Calculated properties

[HSE06-D3(BJ)//r²SCAN+rVV10] amorphous Si3N4 with 4.3 NH2 and 4.3 NH per nm², reaction RuO4 → RuO4* (in which the surface's Si-N bond parts) at a full inhibitor layer of 1,2,4-triazole (bound by triazole + NH2* → C2H2N3* + NH3; 3.4 per nm²), 1.16 nm² cell (remark: not checked against measurements; a structure isn't fully relaxed; from a constrained structure, not a true saddle; its edge-sharing tetrahedra may be unusually reactive; one patch of a glass that a learned potential made; the slab has a lower form): transition-state energy (relative to the separated reactants) = 2.14 eV, activation barrier (from the adsorbed state) = 2.78 eV, shift of the transition-state energy by the inhibitor (inhibited less uninhibited surface, each at its best site) = 1.59 eV
[r²SCAN+rVV10] amorphous SiO2 with 4.1 OH per nm², reaction C5H13O2Si* + H2 → C5H14O2Si + H* at a full inhibitor layer of trimethoxy(propyl)silane (bound by Si(nPr)(OMe)3 + H* → SiC5H13O2* + CH4O; 2.8 per nm²), 1.45 nm² cell (remark: this method missed its lab check on layers' densities and losses; one patch of a glass that a learned potential made; the slab has a lower form): transition-state energy (relative to the separated reactants) = 2.55 eV, largest barrier from a minimum on the path itself = 2.54 eV, reaction energy (from the separated reactants to the adsorbed products) = 1.55 eV, reaction energy (from the separated reactants to the separated products) = 2.10 eV, desorption energy of the gaseous product = 0.54 eV